MACE-MPA-0 (machine-learned potential) predicts that Cu3InSb in P-6m2 (remark: without LO-TO splitting) has a highest phonon wavenumber at q = 0 (without LO–TO splitting) of 185 cm^-1. MACE-MPA-0+D3(BJ) (machine-learned potential) gives InAl2B2N5 in Imm2 (-1.5% uniaxial strain along [001]) (remark: without LO-TO splitting) a highest phonon wavenumber at q = 0 (without LO–TO splitting) of 893 cm^-1. DFT-PBEsol gives Cs2TiBr5I in I4mm (+1% biaxial strain in the (110) plane, other dimensions held) (remark: without LO-TO splitting) a highest phonon wavenumber at q = 0 (without LO–TO splitting) of 253 cm^-1. PET-MAD-S 1.6 (machine-learned potential) gives AsB3PSb in No. 156 ((0001) plane strained biaxially by -2.25%) (remark: without LO-TO splitting) a highest phonon wavenumber at q = 0 (without LO–TO splitting) of 815 cm^-1. BEEF-vdW predicts that BaMgHg2Al2 in P-3m1 (remark: without LO-TO splitting) has a highest phonon wavenumber at q = 0 (without LO–TO splitting) of 228 cm^-1. DFT-PBEsol gives CaK2S4Ti in No. 10 (remark: without LO-TO splitting) a highest phonon wavenumber at q = 0 (without LO–TO splitting) of 308 cm^-1. HISS predicts that Pt3Sc2Ta in No. 71 (remark: without LO-TO splitting) has a highest phonon wavenumber at q = 0 (without LO–TO splitting) of 239 cm^-1. DFT-PBEsol gives KAgF6 in R-3m (at 6 GPa) (remark: without LO-TO splitting) a highest phonon wavenumber at q = 0 (without LO–TO splitting) of 641 cm^-1. PET-OMat-S (machine-learned potential) gives NbMoSi2 in P3m1 (remark: without LO-TO splitting) a highest phonon wavenumber at q = 0 (without LO–TO splitting) of 436 cm^-1. r2SCAN+D3(BJ) predicts that BrCl2In in No. 12 (remark: without LO-TO splitting) has a highest phonon wavenumber at q = 0 (without LO–TO splitting) of 282 cm^-1. DFT-PBEsol predicts that Mo2Nb in No. 227 (remark: without LO-TO splitting) has a highest phonon wavenumber at q = 0 (without LO–TO splitting) of 366 cm^-1. hybrid DFT (HSE06) predicts that O2SrV in No. 166 (remark: not the ground state; without LO-TO splitting) has a highest phonon wavenumber at q = 0 (without LO–TO splitting) of 458 cm^-1. BLYP+D3(BJ) gives CuF3 in No. 182 ((10-10) plane strained biaxially by -1%) (remark: without LO-TO splitting) a highest phonon wavenumber at q = 0 (without LO–TO splitting) of 487 cm^-1. PET-OMAD-S (machine-learned potential) gives AsCa2MgSb in No. 36 (remark: without LO-TO splitting) a highest phonon wavenumber at q = 0 (without LO–TO splitting) of 291 cm^-1. PET-MAD-S 1.6+D3(BJ) (machine-learned potential) predicts that SSe3SnZr in No. 156 (under an applied pressure of 1 GPa) (remark: without LO-TO splitting) has a highest phonon wavenumber at q = 0 (without LO–TO splitting) of 306 cm^-1. hybrid DFT (HSE06) gives HfTiZn in No. 129 (remark: without LO-TO splitting) a highest phonon wavenumber at q = 0 (without LO–TO splitting) of 295 cm^-1.